Relaxed structures from a DFT study of these cases:
- C on O's site with added H near the interface of amorphous SiO2 on amorphous InGaZnO4 (model 2)
- C on O's site near the interface of amorphous SiO2 on amorphous InGaZnO4 (model 2)

They can include metastable forms and reference structures, such as a clean host or a free molecule. Learned potentials proposed many of the starting structures, and made any amorphous part.

A periodic cell (CGa20HIn20O149Si35Zn20, charge +3), relaxed in HSE06:
246
Lattice="11 0 0 0 11 0 0 0 26.7144" pbc="T T T"
In 8.359 5.611 0.002
O 6.971 1.315 0.073
O 3.539 9.075 0.127
O 7.327 3.772 0.535
Zn 10.784 3.512 0.704
O 6.765 6.816 0.685
Zn 5.805 0.025 0.828
O 9.636 10.516 0.783
O 6.746 9.376 0.88
Ga 2.541 10.501 1.111
Zn 2.714 7.555 1.176
O 9.825 7.871 1.291
O 4.01 6.255 1.672
O 4.181 0.129 1.793
Zn 2.47 2.488 1.779
O 1.44 9.208 1.83
O 9.109 5.33 2.016
Zn 10.493 0.622 2.15
O 1.133 4.01 2.089
In 8.503 9.221 2.145
O 9.83 2.476 2.162
Zn 10.782 6.538 2.235
O 1.507 0.863 2.3
In 5.799 6.645 2.516
In 8.024 3.469 2.642
O 1.563 6.837 2.86
O 3.646 3.332 2.981
In 2.856 5.211 3.084
O 7.508 7.724 3.374
O 9.016 10.83 3.415
O 6.648 2.165 3.459
Ga 4.578 10.431 3.491
O 6.89 5.147 3.632
Ga 1.676 8.558 3.581
Ga 8.582 6.077 3.729
In 0.136 3.336 3.806
O 3.555 8.916 3.754
O 6.378 10.339 3.793
Zn 1.862 0.658 4.238
Zn 4.852 2.536 4.194
O 4.61 6.354 4.328
O 10.131 6.87 4.271
Ga 7.406 0.796 4.418
O 9.315 4.098 4.416
O 3.797 0.718 4.601
O 0.856 9.881 4.746
O 1.594 4.699 4.964
Zn 7.017 8.769 5.036
Zn 9.912 10.747 5.135
O 0.631 1.808 5.158
Ga 5.892 5.311 5.314
Ga 3.939 7.763 5.339
O 2.01 7.617 5.428
O 8.719 1.335 5.64
O 4.615 3.942 5.714
In 0.285 6.228 5.865
O 5.15 9.103 5.979
O 6.836 6.899 6.075
O 8.404 9.661 6.116
O 6.172 1.164 6.199
Ga 2.83 4.12 6.262
In 9.067 3.303 6.41
O 7.169 4.37 6.378
Ga 1.417 9.102 6.381
In 4.448 0.086 6.524
O 2.74 2.401 6.913
O 9.688 5.391 6.928
O 10.861 0.098 6.998
O 4.206 6.736 6.954
Ga 0.972 1.822 7.129
Zn 6.128 2.929 7.22
Ga 7.957 5.979 7.244
O 2.701 10.045 7.216
Zn 7.721 0.544 7.351
O 0.178 8.123 7.361
Zn 5.769 7.854 7.466
O 10.779 3.089 7.628
O 2.002 5.147 7.675
Ga 8.978 9.099 7.763
C 10.563 10.379 7.978
O 7.975 2.36 8.143
Ga 3.161 6.407 8.38
O 8.423 7.497 8.387
O 4.541 0.526 8.61
Zn 3.273 2.172 8.805
Zn 0.317 4.552 8.756
H 0.263 10.532 8.809
O 1.492 1.281 8.935
O 5.285 3.202 8.926
O 7.224 5.396 8.928
O 7.922 10.213 8.939
O 5.302 8.56 9.128
In 3.552 9.689 9.14
Ga 0.451 7.785 9.235
O 2.306 7.833 9.207
O 10.65 6.194 9.544
Ga 5.726 4.752 9.81
O 4.223 5.904 9.81
Ga 8.775 5.996 9.846
Ga 8.539 2.61 9.864
O 9.869 1.361 10.109
Zn 9.354 10.557 10.333
In 5.362 1.424 10.363
Ga 0.614 1.85 10.426
O 9.158 4.228 10.497
In 6.834 8.866 10.463
O 10.878 9.057 10.503
O 3.602 2.49 10.73
O 0.984 3.676 10.745
O 3.195 10.434 10.98
O 7.262 1.999 11.121
O 8.08 7.079 11.168
Ga 3.951 6.878 11.404
O 5.811 10.613 11.36
Ga 2.675 3.741 11.621
O 6.012 4.767 11.627
O 8.392 9.676 11.759
In 1.389 9.959 11.751
Zn 10.479 4.548 11.947
O 0.798 0.981 12.042
O 5.469 7.827 11.98
O 3.075 5.475 12.248
O 2.789 8.103 12.204
In 9.63 8.015 12.374
O 10.842 6.348 12.453
Zn 6.928 3.342 12.612
In 7.282 0.266 12.71
In 4.274 9.679 12.725
In 6.845 6.298 12.821
Zn 1.472 6.95 13.155
O 2.534 3.274 13.382
O 0.34 8.928 13.368
O 6.064 1.929 13.579
O 10.344 3.431 13.648
O 8.062 4.62 13.576
O 2.41 10.396 13.751
O 8.897 0.612 13.851
In 0.896 2 13.861
O 8.278 7.405 13.909
O 5.599 10.531 14.121
In 3.424 4.917 14.295
O 5.263 6.089 14.336
Si 1.142 9.788 14.531
Si 9.162 4.012 14.634
Si 5.535 1.017 14.824
O 2.152 6.435 15.022
O 0.128 10.995 14.956
Si 9.477 10.897 15.145
O 4.054 1.423 15.293
O 8.977 9.384 15.307
Si 8.176 8.001 15.417
O 8.342 2.915 15.478
O 4.028 8.123 15.537
Si 5.289 7.109 15.635
O 1.575 2.408 15.702
O 6.582 8.04 15.706
O 9.806 4.999 15.758
O 1.476 8.864 15.787
Si 2.537 7.676 16.036
O 6.552 1.113 16.079
Si 3.073 2.339 16.179
O 3.825 3.893 16.163
O 9.133 0.652 16.513
Si 7.967 1.762 16.54
O 8.817 7.18 16.619
O 5.085 6.107 16.884
Si 9.365 5.756 17.135
Si 4.64 4.655 17.427
O 2.587 7.418 17.605
O 3.094 1.908 17.706
O 5.903 3.786 17.828
O 8.209 4.957 17.916
O 7.956 2.318 18.043
O 10.535 6.058 18.195
O 0.709 0.739 18.423
Si 7.367 3.732 18.531
O 3.646 4.776 18.658
Si 1.966 1.72 18.838
Si 2.571 7.856 19.172
O 1.361 3.137 19.308
O 9.822 9.74 19.251
O 2.982 9.395 19.422
Si 10.83 10.99 19.572
Si 10.848 6.496 19.733
O 1.112 7.487 19.72
O 2.85 1.014 19.994
O 3.623 6.988 20.012
O 7.318 3.775 20.131
Si 3.795 5.403 20.156
O 9.935 1.089 20.379
O 9.682 7.386 20.436
Si 2.535 10.52 20.511
O 0.138 5.125 20.562
Si 9.266 8.942 20.591
O 0.939 10.406 20.609
Si 1.256 3.957 20.696
O 5.259 5.22 20.732
O 7.677 9.005 20.95
O 2.668 4.676 21.044
Si 6.475 4.399 21.362
Si 9.384 0.536 21.801
O 0.981 2.842 21.839
O 9.795 9.924 21.834
O 7.764 0.501 21.899
O 3.166 10.392 21.967
O 7.377 5.403 22.213
Si 7.226 9.975 22.194
O 5.832 3.228 22.262
O 5.638 9.849 22.296
O 10.029 1.447 22.973
Si 4.382 10.57 22.983
Si 0.443 2.211 23.203
O 8.818 7.343 23.348
O 4.83 1.071 23.36
O 9.618 4.927 23.447
Si 8.26 5.823 23.485
Si 5.276 2.587 23.604
O 7.817 9.68 23.692
O 1.35 1.17 24.086
O 3.934 3.313 24.216
O 0.446 3.398 24.292
O 0.946 5.933 24.306
Si 8.865 8.621 24.329
O 3.904 9.892 24.366
Si 10.78 4.83 24.527
O 6.439 2.757 24.745
O 3.202 7.33 24.809
O 10.297 9.157 24.778
O 7.513 5.585 24.873
Si 4.002 8.635 25.346
Si 2.067 6.333 25.39
O 5.567 8.244 25.442
Si 1.174 1.288 25.693
Si 3.472 3.495 25.741
O 8.181 8.151 25.76
O 2.781 4.939 25.948
O 10.251 4.851 26.088
O 10.734 1.815 26.273
O 2.359 2.357 26.317
O 1.484 10.841 26.349
Si 6.369 2.811 26.359
Zn 8.938 0.977 26.516
Si 6.754 8.161 26.49
O 1.317 7.133 26.589
O 4.776 3.12 26.688
In 0.001 8.976 26.678

A periodic cell (CGa20In20O149Si35Zn20, charge +6), relaxed in r2SCAN:
245
Lattice="11 0 0 0 11 0 0 0 26.7144" pbc="T T T"
O 3.86 9.227 0.114
Zn 10.419 3.338 0.257
O 6.498 1.153 0.514
O 7.333 3.553 0.489
O 6.534 6.693 0.555
O 6.893 9.245 0.866
Zn 5.511 10.544 0.877
Zn 2.847 7.772 1.027
O 9.724 10.487 0.994
Zn 10.877 6.032 1.059
Ga 2.632 10.64 1.133
Zn 8.228 0.822 1.337
Zn 2.392 2.995 1.333
Zn 10.927 0.907 1.454
O 0.791 4.253 1.565
O 8.995 5.453 1.748
O 10.3 7.887 1.679
O 1.587 9.188 1.705
O 9.521 2.368 1.826
O 3.734 6.341 1.759
O 1.771 1.136 1.937
O 4.149 10.79 2.147
In 8.604 9.128 2.241
In 5.659 6.639 2.445
In 7.846 3.44 2.643
O 3.192 3.46 3.002
Ga 0.592 8.38 3.039
O 8.192 10.975 3.186
O 7.46 7.677 3.307
In 0.02 3.611 3.366
O 6.482 2.143 3.514
O 6.781 5.123 3.466
In 2.845 5.538 3.475
Ga 8.544 6.056 3.49
O 1.027 6.731 3.684
Zn 2.11 1.497 3.877
Zn 4.718 2.679 3.886
Ga 4.141 10.277 3.909
O 10.375 9.443 4.003
O 9.284 4.335 4.141
O 0.314 1.804 4.22
Zn 9.96 0.459 4.263
O 4.587 6.423 4.322
O 2.932 8.984 4.373
Ga 7.05 0.713 4.633
O 3.757 0.987 4.586
O 5.839 10.112 4.551
O 1.553 4.495 4.981
Zn 6.529 8.397 5.034
O 9.355 6.926 5.104
Ga 5.823 5.276 5.191
O 8.688 1.296 5.421
Ga 9.529 8.758 5.483
O 4.528 3.931 5.583
In 0.308 6.085 5.67
O 7.339 4.377 6.124
Ga 2.927 8.464 6.121
O 7.928 9.33 6.12
O 6.547 6.782 6.159
O 0.414 0.029 6.324
O 6.191 1.325 6.292
Ga 2.785 3.9 6.258
In 9.133 3.027 6.427
In 4.225 0.828 6.686
Ga 8.261 5.987 6.679
O 1.712 7.175 6.708
O 2.598 2.149 6.8
O 9.899 5.036 6.856
O 10.538 9.063 7.023
O 3.142 10.078 7.058
Zn 6.274 3.181 7.226
C 0.034 10.225 7.264
O 4.064 7.627 7.474
Ga 1.022 1.404 7.618
O 10.839 2.771 7.624
O 2.267 4.707 7.906
Ga 7.829 8.867 7.921
Zn 7.109 0.675 8.011
Zn 5.778 6.754 8.143
O 8.553 7.209 8.065
O 7.939 2.449 8.22
Ga 2.796 6.474 8.281
O 4.963 3.476 8.513
Zn 0.145 4.475 8.482
O 0.183 10.645 8.453
O 5.192 0.407 8.625
In 4.131 9.486 8.806
Zn 3.133 3.044 8.937
O 6.962 5.375 8.933
O 6.138 8.579 8.864
O 8.182 10.326 8.911
O 1.829 1.657 9.26
O 10.564 6.084 9.344
O 4.359 6.041 9.649
Ga 8.63 5.95 9.674
O 2.253 7.4 9.792
Ga 5.537 4.552 9.918
Ga 8.475 2.571 9.998
Zn 9.726 10.482 10.116
O 9.89 1.428 10.318
Ga 0.507 7.267 10.326
O 3.366 10.448 10.449
O 9.051 4.254 10.503
In 4.882 1.069 10.627
Ga 0.612 1.954 10.608
O 3.957 2.946 10.788
In 6.88 8.853 10.815
O 0.02 9.033 10.785
O 1.013 3.757 10.92
O 7.067 1.919 11.075
O 8.216 7.116 11.097
Ga 3.823 6.96 11.228
Ga 2.685 3.855 11.747
O 5.987 4.71 11.678
O 8.508 9.82 11.716
In 1.76 10.013 11.674
O 5.738 10.465 11.701
Zn 10.438 4.62 11.881
O 5.494 7.709 11.995
O 1.076 0.989 12.094
O 0.081 6.535 12.058
O 3.051 5.615 12.274
O 2.945 8.259 12.29
In 9.72 8.249 12.472
Zn 6.864 3.292 12.627
In 7.405 0.384 12.699
In 6.961 6.22 12.749
Zn 1.577 7.04 13.246
In 4.493 9.384 13.299
O 2.703 3.29 13.461
O 8.152 4.565 13.477
O 0.522 8.835 13.503
O 10.502 3.559 13.594
O 6.113 1.884 13.651
O 2.585 10.418 13.748
O 9.091 0.755 13.769
In 0.985 2.052 13.906
O 8.425 7.339 13.856
In 3.571 4.956 14.328
O 5.435 6.032 14.342
O 5.841 10.489 14.4
Si 9.267 4.048 14.581
Si 1.303 9.824 14.552
O 0.259 0.024 14.918
Si 5.654 1.016 14.967
O 2.257 6.489 15.036
O 9.039 9.446 15.037
Si 9.597 10.962 15.057
Si 8.326 8.034 15.342
O 4.138 1.373 15.372
O 8.522 2.912 15.424
O 4.203 8.115 15.405
Si 5.461 7.055 15.63
O 1.654 2.425 15.749
O 9.862 5.101 15.669
O 6.74 8.002 15.668
O 1.724 8.987 15.851
Si 2.7 7.724 16.043
O 6.656 1.263 16.203
Si 3.159 2.333 16.224
O 3.933 3.882 16.175
O 9.219 0.621 16.465
Si 8.137 1.818 16.549
O 9.061 7.336 16.563
O 5.168 6.111 16.891
Si 9.479 5.854 17.074
Si 4.746 4.638 17.442
O 2.832 7.425 17.589
O 3.157 1.915 17.755
O 6.035 3.791 17.813
O 8.253 5.111 17.813
O 8.233 2.454 18.012
O 10.656 6.076 18.142
O 0.727 0.756 18.421
Si 7.524 3.825 18.471
O 3.735 4.746 18.661
Si 1.992 1.723 18.855
Si 2.744 7.83 19.174
O 1.388 3.148 19.301
O 9.801 9.771 19.259
O 3.103 9.382 19.404
Si 10.856 10.986 19.568
Si 10.951 6.511 19.689
O 1.273 7.427 19.673
O 2.838 1.005 20.037
O 3.798 6.955 20.017
O 7.479 3.837 20.068
Si 3.856 5.356 20.171
O 10.006 1.075 20.444
O 9.806 7.406 20.41
O 0.136 5.137 20.536
O 0.974 10.305 20.54
Si 2.566 10.477 20.482
Si 9.332 8.935 20.608
Si 1.262 3.986 20.671
O 5.25 4.987 20.82
O 2.659 4.722 21.034
O 7.751 8.93 21.02
Si 6.64 4.403 21.319
Si 9.445 0.502 21.856
O 0.969 2.918 21.852
O 9.867 9.89 21.881
O 3.191 10.294 21.943
O 7.825 0.432 21.998
O 7.487 5.601 21.974
O 5.7 9.796 22.331
Si 7.294 9.899 22.255
O 6.34 3.244 22.409
Si 4.436 10.604 22.881
O 10.077 1.43 23.027
O 4.831 1.152 23.06
Si 0.462 2.236 23.189
O 9.629 4.846 23.325
Si 8.305 5.809 23.321
O 9.005 7.269 23.395
Si 5.486 2.529 23.539
O 7.848 9.54 23.771
O 1.481 1.204 23.966
O 4.198 3.423 24.077
O 0.442 3.408 24.341
O 0.951 5.997 24.268
Si 10.789 4.871 24.405
Si 8.946 8.533 24.375
O 4.005 10.047 24.356
O 7.389 5.474 24.604
O 10.375 9.099 24.822
O 6.43 2.337 24.873
O 3.167 7.506 24.892
Si 2.1 6.37 25.335
O 5.694 8.283 25.309
Si 4.144 8.755 25.264
Si 3.621 3.583 25.548
Si 1.413 1.25 25.567
O 2.874 4.995 25.789
O 8.305 7.923 25.834
O 10.162 4.994 25.973
O 2.558 2.392 26.096
O 1.718 10.773 26.224
O 0.048 1.682 26.323
Si 6.806 8.076 26.437
Si 6.254 2.575 26.452
In 8.05 5.409 26.486
O 4.786 3.296 26.676
O 1.325 7.03 26.651
In 0.074 9.125 26.674

A periodic cell (CGa20HIn20O149Si35Zn20, charge +7), relaxed in r2SCAN:
246
Lattice="11 0 0 0 11 0 0 0 26.7144" pbc="T T T"
O 3.854 9.236 0.137
Zn 10.422 3.343 0.243
O 6.5 1.168 0.512
O 7.34 3.558 0.458
O 6.509 6.707 0.552
O 6.863 9.252 0.868
Zn 5.494 10.57 0.865
Zn 2.839 7.783 1.046
O 9.706 10.489 0.969
Zn 10.852 6.024 1.084
Ga 2.631 10.637 1.155
Zn 8.225 0.845 1.327
Zn 2.37 2.946 1.306
Zn 10.923 0.882 1.429
O 0.803 4.266 1.627
O 10.256 7.884 1.675
O 1.56 9.191 1.711
O 9.529 2.392 1.841
O 8.918 5.457 1.765
O 3.757 6.384 1.832
O 1.745 1.123 1.958
In 8.578 9.142 2.206
O 4.152 10.841 2.159
In 5.654 6.714 2.454
In 7.802 3.502 2.595
O 3.227 3.399 2.949
Ga 0.55 8.367 3.02
O 8.214 10.99 3.17
O 7.424 7.702 3.302
In 10.927 3.519 3.353
In 2.735 5.409 3.362
O 6.521 2.173 3.523
O 6.662 5.178 3.502
Ga 8.501 6.076 3.505
O 1.004 6.705 3.617
Zn 2.127 1.511 3.882
Zn 4.742 2.666 3.884
Ga 4.206 10.318 3.93
O 10.399 9.443 4.038
O 9.222 4.348 4.134
Zn 9.944 0.453 4.174
O 0.321 1.758 4.272
O 3.093 8.937 4.306
O 4.333 6.423 4.523
O 3.774 1.004 4.62
O 5.914 10.171 4.555
Ga 7.091 0.756 4.655
O 1.51 4.403 4.919
Zn 6.624 8.477 5.048
O 9.349 6.947 5.09
Ga 5.77 5.269 5.237
O 8.744 1.266 5.438
Ga 9.593 8.764 5.537
O 4.495 3.91 5.56
In 0.284 6.016 5.589
Ga 3.374 7.714 5.62
O 6.553 6.809 6.076
Ga 2.751 3.916 6.246
O 7.314 4.396 6.151
O 7.993 9.351 6.176
O 6.257 1.384 6.32
In 9.104 3.019 6.44
O 1.873 6.974 6.455
O 0.729 10.887 6.455
Ga 8.258 6.006 6.636
H 2.398 10.144 6.63
In 4.29 0.962 6.73
O 2.585 2.168 6.811
O 9.881 5.038 6.825
O 3.329 10.075 6.908
O 10.616 9.015 7.077
Zn 6.323 3.234 7.34
C 0.079 10.184 7.348
O 4.143 7.498 7.369
Ga 1.005 1.441 7.628
O 10.822 2.789 7.612
O 2.231 4.697 7.912
Ga 7.76 8.855 7.956
Zn 7.098 0.672 8.064
O 8.47 7.186 8.065
Ga 2.755 6.484 8.205
Zn 5.784 6.705 8.185
O 7.949 2.442 8.262
O 4.892 3.525 8.482
Zn 0.111 4.5 8.482
O 10.956 10.725 8.477
O 5.172 0.36 8.608
In 4.004 9.368 8.784
O 6.053 8.546 8.887
Zn 3.068 3.073 8.954
O 6.907 5.337 8.987
O 8.079 10.277 9.016
O 1.801 1.64 9.269
O 10.552 6.134 9.297
O 2.16 7.686 9.442
Ga 8.61 5.959 9.68
O 4.265 6.067 9.723
Ga 5.446 4.532 9.963
Ga 8.46 2.601 10.053
Ga 0.524 7.356 10.221
Zn 9.664 10.518 10.189
O 9.867 1.458 10.377
O 3.317 10.468 10.373
O 9.084 4.284 10.49
In 4.843 1.038 10.599
Ga 0.601 1.956 10.637
O 3.98 2.971 10.772
In 6.878 8.899 10.815
O 0.012 9.084 10.781
O 1.043 3.761 10.909
O 7.032 1.947 11.091
O 8.217 7.142 11.086
Ga 4.017 6.901 11.386
O 5.947 4.765 11.708
In 1.777 10.015 11.671
O 5.705 10.477 11.716
Ga 2.699 3.851 11.768
O 8.493 9.831 11.769
Zn 10.488 4.663 11.867
O 0.147 6.573 11.964
O 1.102 0.997 12.107
O 5.586 7.732 12.097
O 3.004 8.246 12.213
O 3.068 5.606 12.325
In 9.754 8.254 12.454
In 7.378 0.401 12.741
Zn 6.799 3.316 12.651
In 7.026 6.222 12.787
Zn 1.619 7.039 13.203
In 4.514 9.389 13.353
O 2.722 3.263 13.468
O 8.152 4.545 13.476
O 0.568 8.83 13.476
O 10.527 3.596 13.582
O 6.093 1.908 13.684
O 2.615 10.398 13.733
O 9.098 0.766 13.766
In 0.983 2.062 13.922
O 8.52 7.305 13.861
O 5.437 6.002 14.34
In 3.565 4.928 14.376
O 5.878 10.512 14.417
Si 1.323 9.82 14.544
Si 9.284 4.056 14.579
O 0.275 0.021 14.894
Si 5.663 1.031 15.006
O 2.269 6.499 15.024
O 9.06 9.444 15.014
Si 9.609 10.963 15.048
Si 8.365 8.026 15.334
O 4.14 1.348 15.419
O 8.567 2.904 15.422
O 4.226 8.11 15.394
Si 5.479 7.035 15.618
O 6.766 7.975 15.603
O 9.86 5.119 15.666
O 1.663 2.43 15.761
O 1.746 8.994 15.845
Si 2.716 7.725 16.04
O 6.679 1.284 16.224
O 3.943 3.865 16.2
Si 3.16 2.321 16.259
O 9.239 0.611 16.462
Si 8.171 1.821 16.557
O 9.071 7.351 16.582
O 5.182 6.106 16.889
Si 9.483 5.862 17.082
Si 4.761 4.637 17.459
O 2.85 7.434 17.585
O 3.145 1.915 17.79
O 6.047 3.784 17.823
O 8.251 5.12 17.811
O 8.269 2.466 18.014
O 10.657 6.073 18.153
O 0.709 0.772 18.439
Si 7.54 3.826 18.474
O 3.741 4.756 18.666
Si 1.974 1.733 18.885
Si 2.746 7.842 19.172
O 1.376 3.163 19.323
O 9.77 9.794 19.272
O 3.097 9.397 19.404
Si 10.839 10.996 19.581
Si 10.95 6.528 19.695
O 1.273 7.44 19.662
O 3.798 6.969 20.02
O 2.809 1.013 20.074
O 7.489 3.834 20.07
Si 3.857 5.37 20.176
O 9.803 7.424 20.413
O 10.003 1.089 20.468
O 0.955 10.292 20.541
Si 2.546 10.475 20.492
O 0.137 5.164 20.558
Si 9.316 8.949 20.619
Si 1.259 4.01 20.688
O 5.255 4.999 20.815
O 2.663 4.736 21.044
O 7.736 8.937 21.038
Si 6.642 4.406 21.31
Si 9.431 0.513 21.872
O 0.958 2.953 21.88
O 9.85 9.9 21.898
O 7.81 0.444 22.014
O 7.494 5.604 21.961
O 3.17 10.277 21.954
Si 7.278 9.911 22.268
O 6.333 3.25 22.402
O 5.686 9.806 22.36
Si 4.412 10.611 22.886
O 10.061 1.444 23.047
O 4.795 1.165 23.053
Si 0.445 2.251 23.2
Si 8.293 5.821 23.314
O 9.614 4.852 23.353
O 8.997 7.277 23.398
Si 5.469 2.534 23.521
O 7.836 9.552 23.787
O 1.47 1.211 23.966
O 4.193 3.441 24.073
O 0.94 6.007 24.297
O 0.425 3.413 24.373
Si 10.779 4.88 24.423
Si 8.936 8.542 24.373
O 3.979 10.071 24.374
O 7.359 5.495 24.589
O 10.37 9.097 24.821
O 6.417 2.328 24.856
O 3.147 7.521 24.924
O 5.673 8.303 25.307
Si 4.124 8.775 25.273
Si 2.093 6.372 25.358
Si 3.624 3.591 25.546
Si 1.418 1.247 25.563
O 2.872 4.999 25.813
O 8.291 7.93 25.84
O 10.151 5.009 26.003
O 2.565 2.389 26.091
O 1.716 10.777 26.241
O 0.059 1.689 26.334
Si 6.251 2.579 26.429
Si 6.787 8.088 26.427
In 8.027 5.433 26.461
O 4.791 3.305 26.671
O 1.326 7.017 26.691
In 0.076 9.122 26.663

A periodic cell (CGa20HIn20O149Si35Zn20, charge +7), relaxed in r2SCAN:
246
Lattice="11 0 0 0 11 0 0 0 26.7144" pbc="T T T"
O 3.872 9.254 0.126
Zn 10.448 3.368 0.233
O 7.36 3.578 0.442
O 6.504 1.184 0.512
O 6.57 6.724 0.572
Zn 5.5 10.573 0.846
O 6.899 9.282 0.858
Zn 10.887 6.06 1.045
Zn 2.858 7.799 1.03
O 9.733 10.513 0.975
Ga 2.63 10.678 1.155
Zn 8.259 0.871 1.258
Zn 2.425 3.026 1.339
Zn 10.942 0.928 1.432
O 0.806 4.289 1.543
O 10.294 7.906 1.676
O 1.586 9.218 1.71
O 9.548 2.402 1.821
O 9 5.452 1.795
O 3.756 6.385 1.788
O 1.76 1.173 1.98
O 4.156 10.85 2.143
In 8.604 9.172 2.213
In 5.686 6.692 2.453
In 7.873 3.524 2.573
O 3.182 3.506 3.02
Ga 0.576 8.414 3.027
O 8.231 0.059 3.154
In 0.076 3.642 3.342
O 7.481 7.742 3.321
O 6.491 2.237 3.441
O 6.821 5.183 3.496
In 2.888 5.596 3.513
Ga 8.556 6.106 3.52
O 1.043 6.786 3.697
Zn 2.11 1.527 3.921
Zn 4.722 2.735 3.907
Ga 4.143 10.328 3.905
O 10.358 9.492 3.995
Zn 9.961 0.509 4.205
O 9.332 4.311 4.188
O 0.304 1.861 4.302
O 4.641 6.514 4.347
O 2.97 9.011 4.378
Ga 7.01 0.77 4.479
O 5.874 10.153 4.473
O 3.779 1.029 4.606
O 1.573 4.555 4.991
Zn 6.522 8.443 5.025
O 9.349 6.976 5.108
Ga 5.856 5.342 5.221
O 8.694 1.268 5.494
Ga 9.512 8.806 5.473
O 4.538 4.017 5.554
In 0.342 6.165 5.669
O 7.363 4.457 6.145
Ga 2.959 8.513 6.131
O 6.217 1.403 6.167
In 9.239 3.204 6.23
O 6.571 6.874 6.218
O 7.926 9.427 6.172
Ga 2.815 3.953 6.262
O 0.472 0.012 6.402
In 4.309 0.864 6.73
Ga 8.274 6.054 6.746
O 1.759 7.216 6.723
O 2.665 2.194 6.792
O 9.941 5.15 6.87
O 10.537 9.052 7.003
O 3.172 10.123 7.042
Zn 7.797 0.76 7.21
Zn 6.372 3.193 7.288
C 0.022 10.207 7.317
Ga 1.058 1.457 7.532
O 10.89 2.832 7.481
O 4.081 7.68 7.54
O 2.283 4.733 7.916
Ga 7.739 8.839 7.926
O 8.074 2.496 8.106
O 8.583 7.269 8.138
Zn 5.757 6.761 8.2
Ga 2.799 6.5 8.299
O 4.974 3.506 8.476
Zn 0.173 4.478 8.459
O 0.063 10.598 8.511
O 5.22 0.381 8.624
O 8.141 10.509 8.745
In 4.128 9.538 8.815
Zn 3.144 3.022 8.912
O 6.969 5.377 8.933
O 6.178 8.605 8.952
O 1.801 1.642 9.2
H 7.329 10.78 9.217
O 10.528 6.017 9.399
Ga 8.617 5.88 9.739
O 4.383 6.053 9.682
O 2.224 7.333 9.843
Ga 8.466 2.516 9.929
Ga 5.524 4.531 9.927
Zn 9.783 10.45 10.204
O 9.886 1.389 10.277
Ga 0.484 7.196 10.376
O 9.004 4.176 10.541
O 3.336 10.447 10.466
In 4.902 1.037 10.607
Ga 0.614 1.91 10.58
O 3.953 2.924 10.748
O 0.01 8.968 10.827
O 1.005 3.709 10.909
O 7.069 1.825 11.011
In 6.792 8.664 10.965
O 8.18 7.016 11.171
Ga 3.768 6.913 11.269
O 8.476 9.754 11.609
Ga 2.679 3.803 11.74
O 6.004 4.63 11.678
In 1.755 9.967 11.7
O 5.709 10.376 11.701
Zn 10.424 4.541 11.896
O 1.04 0.936 12.071
O 0.048 6.471 12.096
O 5.43 7.597 12.121
O 3.017 5.559 12.298
O 2.908 8.221 12.328
In 9.689 8.189 12.501
Zn 6.92 3.205 12.583
In 7.362 0.298 12.692
In 6.928 6.099 12.842
Zn 1.532 6.986 13.291
O 2.712 3.211 13.443
In 4.44 9.328 13.388
O 8.165 4.478 13.495
O 0.483 8.781 13.53
O 6.095 1.833 13.607
O 10.521 3.502 13.608
O 9.049 0.674 13.744
O 2.538 10.384 13.778
In 0.998 1.984 13.904
O 8.383 7.281 13.871
In 3.524 4.884 14.357
O 5.402 5.941 14.399
O 5.825 10.458 14.405
Si 9.294 3.991 14.603
Si 1.256 9.775 14.578
O 0.214 10.983 14.923
Si 5.638 0.998 14.951
O 9.006 9.385 15.008
O 2.223 6.433 15.064
Si 9.552 10.906 15.052
O 4.122 1.348 15.359
Si 8.287 7.983 15.357
O 4.167 8.059 15.411
O 8.578 2.846 15.452
O 1.648 2.395 15.745
O 9.869 5.077 15.667
Si 5.427 6.998 15.661
O 6.698 7.958 15.667
O 1.689 8.937 15.869
Si 2.664 7.672 16.068
O 6.635 1.267 16.181
Si 3.147 2.292 16.239
O 3.915 3.842 16.202
O 9.162 0.534 16.468
Si 8.124 1.768 16.566
O 9.023 7.292 16.575
O 5.141 6.082 16.938
Si 9.476 5.817 17.082
Si 4.731 4.597 17.472
O 2.813 7.393 17.611
O 3.143 1.862 17.764
O 6.029 3.754 17.819
O 8.262 5.046 17.806
O 8.21 2.393 18.031
O 10.647 6.071 18.146
O 0.71 0.739 18.435
Si 7.517 3.778 18.479
O 3.724 4.7 18.691
Si 1.979 1.699 18.872
Si 2.731 7.81 19.197
O 1.386 3.133 19.307
O 9.778 9.766 19.276
O 3.094 9.362 19.422
Si 10.844 10.971 19.585
Si 10.934 6.502 19.698
O 1.259 7.413 19.693
O 3.789 6.932 20.028
O 2.82 0.985 20.059
O 7.473 3.817 20.073
Si 3.844 5.334 20.191
O 9.787 7.396 20.418
O 10.009 1.068 20.467
O 0.118 5.123 20.535
Si 2.55 10.455 20.5
Si 9.315 8.927 20.624
O 0.959 10.277 20.551
Si 1.249 3.977 20.674
O 5.242 4.973 20.837
O 7.735 8.927 21.038
O 2.642 4.712 21.054
Si 6.643 4.402 21.319
Si 9.441 0.497 21.876
O 0.946 2.916 21.858
O 9.852 9.88 21.901
O 7.821 0.437 22.009
O 7.496 5.609 21.952
O 3.171 10.275 21.965
O 5.689 9.812 22.344
Si 7.281 9.908 22.265
O 6.355 3.253 22.421
Si 4.422 10.62 22.883
O 4.799 1.176 23.036
O 10.075 1.419 23.054
Si 0.451 2.243 23.199
O 9.627 4.868 23.327
Si 8.302 5.832 23.302
O 9.008 7.289 23.387
Si 5.473 2.538 23.526
O 7.835 9.552 23.786
O 1.493 1.229 23.973
O 4.197 3.446 24.076
O 0.957 6.019 24.271
O 0.43 3.425 24.35
Si 10.791 4.896 24.398
Si 8.951 8.554 24.364
O 4.016 10.087 24.377
O 7.378 5.505 24.584
O 10.38 9.122 24.813
O 6.412 2.327 24.863
O 3.169 7.54 24.897
Si 2.108 6.399 25.332
O 5.696 8.296 25.319
Si 4.15 8.785 25.27
Si 3.63 3.616 25.547
Si 1.431 1.279 25.57
O 2.883 5.027 25.795
O 8.319 7.938 25.835
O 10.164 5.034 25.976
O 2.57 2.423 26.11
O 1.731 10.807 26.244
O 0.059 1.703 26.32
Si 6.258 2.599 26.433
Si 6.82 8.104 26.434
In 8.06 5.447 26.455
O 4.8 3.334 26.676
O 1.335 7.063 26.653
In 0.095 9.143 26.655
